Computed values

1. Cs2SeTe2Tl2 (C2/m): r2SCAN+rVV10 mean Cs Bader volume 41.7 Å³, mean Tl Bader volume 32.1 Å³, mean Te Bader volume 51.9 Å³, mean Se Bader volume 39.4 Å³